[GGA-PBE] Ba2YTaO6 (Fm-3m), -2% uniaxial strain along [110]: D_calc = 6.960 g/cm^3, mean nearest-neighbor separation = 2.217 Å, shortest O nearest-neighbour distance = 2.002 Å, d_max from O to its first coordination shell = 2.254 Å, average transverse strain = 0.575 %
[r²SCAN] pyrite-type platinum diantimonide, +2% isotropic strain within the (001) plane: D_calc = 10.28 g/cm^3, mean nearest-neighbor separation = 2.706 Å, shortest Pt nearest-neighbour distance = 2.706 Å, d_max from Pt to its first coordination shell = 2.737 Å, relative change in the (001) interplanar spacing = -0.845 %; vs measured: unstrained PtSb2 (Pa-3): density 10.964 g/cm³ (300 K)
[GGA-PBEsol] ZrSi2N4 (Pm, No. 6): D_calc = 3.918 g/cm^3, mean nearest-neighbor separation = 1.781 Å, cell length a = 7.838 Å, unit cell dimension b = 3.059 Å, length of lattice vector c = 7.903 Å, angle between the a and c axes of the conventional cell = 114.5 deg
[GGA-PBEsol] AlTlO2 (Fd-3m, No. 227): D_calc = 6.813 g/cm^3, mean nearest-neighbor separation = 2.130 Å, cell length a = 8.008 Å, average Tl-site bond length (20 nearest neighbors) = 3.379 Å
[PBE+D3(BJ)] TiZrS4 (P-6m2, No. 187): D_calc = 3.708 g/cm^3, mean nearest-neighbor separation = 2.506 Å, cell length a = 3.433 Å, length of lattice vector c = 11.73 Å, average Ti-site bond length (6 nearest neighbors) = 2.465 Å
[r²SCAN] C15 ZrMo2 (Fd-3m), +1.6% biaxial strain in the (001) plane: D_calc = 8.483 g/cm^3, mean nearest-neighbor separation = 2.824 Å, shortest Mo nearest-neighbour distance = 2.681 Å, d_max from Mo to its first coordination shell = 2.727 Å, relative change in the (001) interplanar spacing = -1.845 %; vs measured: unstrained ZrMo2 (C15 Laves, Fd-3m): density 8605 kg/m³, or 8.605 g/cm³ (polycrystal, theoretical density from lattice constant, XRD)
[GGA-PBE] ScBN2 (R3m, No. 160): D_calc = 3.434 g/cm^3, mean nearest-neighbor separation = 1.710 Å, cell length a = 3.016 Å, length of lattice vector c = 15.43 Å, average Sc-site bond length (4 nearest neighbors) = 2.029 Å
[GGA-PBE] Al4P3As (Amm2): D_calc = 2.662 g/cm^3, mean nearest-neighbor separation = 2.396 Å, cell length a = 3.934 Å, unit cell dimension b = 7.866 Å, length of lattice vector c = 11.12 Å, average Al-site bond length (4 nearest neighbors) = 2.408 Å